## tetragonal TaAs (I41md), free-standing (112) slab, 0.67 nm thick,, asymmetric slab of 6 atomic layers, Ta-terminated top surface, T = 300 K, transport along [1-10]
PBEsol on rescaled r2SCAN geometries results
remark: not checked against measurements; functionals differ widely on its moments; very sensitive to the Fermi level
ballistic conductance normalised to width: 2.69 G₀/nm
Sharvin conductance per unit cross section GSh/A: 0.311 ×10¹⁵ S/m²
ballistic conductance per unit area relative to bulk: 7.10
CRTA conductivity divided by the bulk value at identical τ: 2.43

## cubic Rh (Fm-3m), free-standing (110) slab, 1.21 nm thick,, 9 atomic layers thick, top surface covered by an ordered oxygen overlayer at 9.8 atoms nm⁻², T = 300 K, current ∥ [1-10]
PBEsol on rescaled r2SCAN geometries results
remark: not checked against measurements; functionals differ widely on its moments
ballistic conductance normalised to width: 24.4 G₀/nm
Sharvin conductance per unit cross section GSh/A: 1.58 ×10¹⁵ S/m²
ballistic conductance per unit area relative to bulk: 0.677
CRTA conductivity divided by the bulk value at identical τ: 0.449
ballistic conductance normalized to the clean-film value in the same crystallographic direction: 0.897

## cubic IrAl (Pm-3m), free-standing (110) slab, 1.48 nm thick,, 7 ML, T = 300 K, I ∥ [001]
PBEsol on rescaled r2SCAN geometries results
remark: not checked against measurements
ballistic electrical conductance per unit width with a rigid -0.2 eV shift of the Fermi level: 12.5 G₀/nm
ballistic electrical conductance per unit width with a rigid -0.1 eV shift of the Fermi level: 11.9 G₀/nm
ballistic electrical conductance per unit width with a rigid +0.1 eV shift of the Fermi level: 10.7 G₀/nm
ballistic electrical conductance per unit width with a rigid +0.2 eV shift of the Fermi level: 9.49 G₀/nm

## cubic W (Im-3m), free-standing (110) slab, 1.12 nm thick,, 5 ML, T = 300 K, I ∥ [001]
PBEsol + non-self-consistent spin-orbit coupling on rescaled r2SCAN geometries results
remark: not checked against measurements
ballistic conductance normalised to width: 16.2 G₀/nm
Sharvin conductance per unit cross section GSh/A: 1.12 ×10¹⁵ S/m²
ballistic conductance per unit area relative to bulk: 1.26
CRTA conductivity divided by the bulk value at identical τ: 1.00

## Ir (Fm-3m), free-standing 0.77 nm thick (100) film, 4 atomic layers, with 6.7 Cl atoms/nm² adsorbed in an ordered layer on the top face, 300 K, current along [011]
PBEsol + non-self-consistent spin-orbit coupling on rescaled r2SCAN geometries results
remark: not checked against measurements
ballistic electrical conductance per unit width with a rigid -0.2 eV shift of the Fermi level: 12.9 G₀/nm
ballistic electrical conductance per unit width with a rigid -0.1 eV shift of the Fermi level: 13.0 G₀/nm
ballistic electrical conductance per unit width with a rigid +0.1 eV shift of the Fermi level: 12.5 G₀/nm
ballistic electrical conductance per unit width with a rigid +0.2 eV shift of the Fermi level: 11.0 G₀/nm

## Os (P63/mmc), free-standing 0.65 nm thick (0001) film, 3 atomic layers, 300 K, current along [1-100]
PBEsol on rescaled r2SCAN geometries results
remark: not checked against measurements
ballistic conductance normalised to width: 12.2 G₀/nm
Sharvin conductance per unit cross section GSh/A: 1.47 ×10¹⁵ S/m²
ballistic conductance per unit area relative to bulk: 1.29
CRTA conductivity divided by the bulk value at identical τ: 1.09

## cubic Al3Sc (Pm-3m), free-standing (100) slab, 1.84 nm thick,, conduction along [010] at 300 K, 9 layers of atoms, each face ending in aluminum
PBEsol on rescaled r2SCAN geometries results
remark: not checked against measurements
ballistic conductance normalised to width: 11.5 G₀/nm
Sharvin conductance per unit cross section GSh/A: 0.487 ×10¹⁵ S/m²
ballistic conductance per unit area relative to bulk: 0.834
CRTA conductivity divided by the bulk value at identical τ: 0.865

## Ag (Fm-3m), free-standing 1.74 nm thick (110) film, 12 atomic layers, 300 K, current along [1-10]
RPBE on rescaled r2SCAN geometries results
remark: not checked against measurements
ballistic electrical conductance per unit width with a rigid -0.2 eV shift of the Fermi level: 19.4 G₀/nm
ballistic electrical conductance per unit width with a rigid -0.1 eV shift of the Fermi level: 19.6 G₀/nm
ballistic electrical conductance per unit width with a rigid +0.1 eV shift of the Fermi level: 20.3 G₀/nm
ballistic electrical conductance per unit width with a rigid +0.2 eV shift of the Fermi level: 20.4 G₀/nm

## cubic Mo (Im-3m), free-standing (100) slab, 0.63 nm thick,, 4 ML, T = 300 K, I ∥ [011]
PBEsol on rescaled r2SCAN geometries results
remark: not checked against measurements; functionals differ widely on its moments
ballistic conductance normalised to width: 9.95 G₀/nm
Sharvin conductance per unit cross section GSh/A: 1.23 ×10¹⁵ S/m²
ballistic conductance per unit area relative to bulk: 0.998
CRTA conductivity divided by the bulk value at identical τ: 0.522

## cubic TiN (Fm-3m), free-standing (111) slab, 3.06 nm thick,, conduction along [10-1] at 300 K, 25 layers of atoms, each face ending in titanium
PBEsol on rescaled r2SCAN geometries results
remark: not checked against measurements
ballistic electrical conductance per unit width with a rigid -0.2 eV shift of the Fermi level: 27.2 G₀/nm
ballistic electrical conductance per unit width with a rigid -0.1 eV shift of the Fermi level: 27.4 G₀/nm
ballistic electrical conductance per unit width with a rigid +0.1 eV shift of the Fermi level: 29.7 G₀/nm
ballistic electrical conductance per unit width with a rigid +0.2 eV shift of the Fermi level: 31.7 G₀/nm

## tetragonal Al3Ti (I4/mmm), free-standing (001) slab, 0.64 nm thick,, D022 structure, 3 atomic layers, both faces Al-terminated, 300 K, current along [010]
r2SCAN results
remark: not checked against measurements
ballistic electrical conductance per unit width with a rigid -0.2 eV shift of the Fermi level: 2.83 G₀/nm
ballistic electrical conductance per unit width with a rigid -0.1 eV shift of the Fermi level: 3.97 G₀/nm
ballistic electrical conductance per unit width with a rigid +0.1 eV shift of the Fermi level: 6.21 G₀/nm
ballistic electrical conductance per unit width with a rigid +0.2 eV shift of the Fermi level: 6.00 G₀/nm

## orthorhombic NiSi (Pnma), free-standing (010) slab, 0.67 nm thick,, 4 atomic layers thick, top surface covered by an ordered fluorine overlayer at 3.5 atoms nm⁻², T = 300 K, current ∥ [100]
r2SCAN results
remark: not checked against measurements
ballistic electrical conductance per unit width with a rigid -0.2 eV shift of the Fermi level: 3.46 G₀/nm
ballistic electrical conductance per unit width with a rigid -0.1 eV shift of the Fermi level: 3.66 G₀/nm
ballistic electrical conductance per unit width with a rigid +0.1 eV shift of the Fermi level: 5.06 G₀/nm
ballistic electrical conductance per unit width with a rigid +0.2 eV shift of the Fermi level: 5.31 G₀/nm